First-principles data

Calculations on NbAuZn (I4mm) with r2SCAN meta-GGA yield an average Bader volume of Nb of 15.5 Å3, an average Bader volume of Au of 19.9 Å3 and an average Bader volume of Zn of 13.4 Å3. Calculations on tetragonal Sr2Pt4AgSb3 (P-4m2) with r2SCAN meta-GGA yield a formation energy of -0.79 eV/atom. With r²SCAN+rVV10 shifted to the HSE06 gap, we obtain for monoclinic Ba3BiSb (P2_1/c) a 589 nm refractive index for polarization 43° off the c-axis of 3.16, a RI at 589 nm (along b) of 3.29 and a refractive index for 589 nm light polarised at an angle of 32° to the a-axis of 3.51. With r²SCAN+U, we obtain for triclinic Mn3OF5 (P1) an electron effective mass m_e* (11° off the b-axis) of 1.6 m0 and an effective mass of electrons at an angle of 5° to the crystallographic c axis of 4.1 m0. With r2SCAN meta-GGA, we obtain for orthorhombic Y3MgAg3In2 (Amm2) a reflectivity (450 nm) of 50 %, a reflectivity (550 nm) of 53 %, a reflectivity (633 nm) of 58 % and a reflectivity (650 nm) of 58 %. Calculations on monoclinic La3GaSb (P2_1/m) with r²SCAN+rVV10 yield a C44 of 31.7 GPa, a C55 of 22.8 GPa, a C66 of 45.2 GPa, a C15 of 6.2 GPa, a C25 of 6.9 GPa and a C35 of 2.8 GPa. Calculations on tetragonal molybdenum borosilicide (I4/mcm) with r2SCAN meta-GGA yield a mean Bader charge on molybdenum atoms of 0.54 e, a mean Bader charge on silicon atoms of -0.79 e and a mean Bader charge on boron atoms of -0.95 e. With r²SCAN+U, we obtain for tetragonal Ba2MnTaO6 (I4/mmm) an electron band mass of 0.54 m0. With r²SCAN+rVV10, we obtain for BaSr2SnS4 (Imma) an average Bader volume of Ba of 25.9 Å3, an average Bader volume of Sr of 19.0 Å3, an average Bader volume of Sn of 25.0 Å3 and an average Bader volume of S of 33.8 Å3. Calculations on CaIr2SiAs (P4/nmm) with r2SCAN meta-GGA yield an average volume per atom of 17.4 Å³/atom. Calculations on monoclinic La4Ir2Pd (C2/m) with r2SCAN meta-GGA yield a formation energy of -0.76 eV/atom. With HSE06 hybrid DFT, we obtain for orthorhombic ZnCrRhO4 (Imma) a largest sphere-integrated Cr moment magnitude of 2.47 μ_B. Calculations on monoclinic NaWBr6 (C2/c) with r²SCAN+U+rVV10 yield an average volume per atom of 30.1 Å³/atom. Calculations on tetragonal BaZnBi2 (I4/mmm) with r²SCAN+rVV10 yield a bulk elastic modulus of 39 GPa. With r2SCAN meta-GGA, we obtain for RbBe2InF8 (C2/m) a 2p orbital population per F atom (occupied states) of 5.6 and a band center ε_2p − E_VBM of occupied F states of -1.89 eV. Calculations on tetragonal Ca2MgPd2 (P4/mbm) with r2SCAN meta-GGA yield an interband contribution to ε_2 at 0.5 eV of 70, an interband contribution to ε_2 at 0.75 eV of 46, an interband contribution to ε_2 at 1 eV of 30, an interband contribution to ε_2 at 1.25 eV of 20, an interband contribution to ε_2 at 1.5 eV of 12 and an interband contribution to ε_2 at 2 eV of 8.7. With r2SCAN meta-GGA, we obtain for MgAg4Ga2 (I4/mmm) a bare intraband plasma frequency ħω_p of 6.58 eV, a smallest eigenvalue of the unscreened plasma frequency tensor of 6.07 eV, a lowest plasmon energy of 11.12 eV, a plasmonic figure of merit −ε′/ε″ at 633 nm of 1.4, an α_s (opaque sample) of 19 % and a visible light transmittance of a 10 nm film of 21 %. With r²SCAN+U, we obtain for monoclinic TlMnCr2O8 (C2/m) a modulus of the Mn atomic spin moment with SO coupling of 3.29 μ_B. Calculations on orthorhombic NbRu6Ga5 (Cmmm) with r2SCAN meta-GGA yield a mean Bader charge on niobium atoms of 1.39 e, a mean Bader charge on ruthenium atoms of -0.64 e and a mean Bader charge on gallium atoms of 0.49 e. With r²SCAN+U, we obtain for CrB2O4 (C2/c) (remark: elastically unstable) a C11 of 337 GPa, a C12 of 90.0 GPa, a C13 of 86.0 GPa, a C22 of 233 GPa, a C23 of 126 GPa and a C33 of 356 GPa. Calculations on tetragonal PdAgAl2 (P4/mmm) with r2SCAN meta-GGA yield an average volume per atom of 15.1 Å³/atom. With r²SCAN+rVV10, we obtain for orthorhombic iodine monobromide (Cmcm) a VB1–VB2 splitting of 0.00 eV. Calculations on MnNi2Rh5 (I4/mmm) with r2SCAN meta-GGA yield a magnetic moment of 0.08 μB/atom. With r²SCAN+rVV10, we obtain for monoclinic K2CePa2Se6 (C2/m) an electric field gradient (EFG) V_zz at potassium nuclei of -1.09 ×10²¹ V/m², an EFG asymmetry parameter η at the K site of 0.01, a magnitude of C_Q(K) of 1.59 MHz and a max. NQR freq. (K) of 0.795 MHz. Calculations on tetragonal PuPt2In7 (I4/mmm) with r2SCAN meta-GGA yield a 6d orbital population per Pu atom (occupied states) of 2.7, a band center ε_6d − E_F of occupied Pu states of -2.45 eV, a 5f orbital population per Pu atom (occupied states) of 5.4, a band center ε_5f − E_F of occupied Pu states of -0.86 eV, a 5d orbital population per Pt atom (occupied states) of 9.1 and a band center ε_5d − E_F of occupied Pt states of -3.42 eV. Calculations on CsCl-type erbium antimonide with r²SCAN+rVV10 yield an electronic DOS at the Fermi energy of 0.46 per eV per atom. Calculations on cubic Rb2NaZrCl6 (Fm-3m) with r²SCAN+rVV10 shifted to the HSE06 gap yield a RI (long-wavelength limit) of 1.76, a high-frequency relative permittivity of 3.11, a real part of the complex refractive index at 589 nm of 1.56, a direct absorption onset at α = 1 μm⁻¹ of 1.65 eV, a computed absorption onset relative to the band gap of 0.21 eV and a direct absorption onset at α = 10 μm⁻¹ of 1.65 eV. With r²SCAN+rVV10, we obtain for tetragonal HfBi2 (I4/mcm) an ε′(633 nm) of 14 and an imaginary dielectric function ε_2(633 nm) of 29. Calculations on orthorhombic Sc2Rh3Ir3 (Pmmm) with HSE06 hybrid DFT yield a computed VBM–CBM gap of 0.00 eV. Calculations on trigonal PbRhPuO6 (P-31c) with r²SCAN+U yield a computed VBM–CBM gap of 0.79 eV. With HSE06 hybrid DFT, we obtain for CaMg2RuH8 (P-3m1) a computed VBM–CBM gap of 3.67 eV. Calculations on the 119Sn Mössbauer spectrum of Mg3Rh4Sn (R-3m) with r2SCAN meta-GGA yield a chemical isomer shift of tin relative to SnO2 or CaSnO3 of 1.28 mm/s, a quadrupole splitting ΔE_Q of Sn of 0.10 mm/s, an electric field gradient (EFG) V_zz at tin nuclei of -1.17 ×10²¹ V/m² and an EFG asymmetry parameter η at the Sn site of 0.00.